DFT results

1. InAuPd2 in No. 123: PET-OMAD-S (machine-learned potential) arithmetic mean of the Voigt and Reuss shear moduli 50.93 GPa, VRH-averaged elastic modulus E 137.7 GPa, C11 212.3 GPa, C12 110.6 GPa, C13 140.6 GPa, C33 186.5 GPa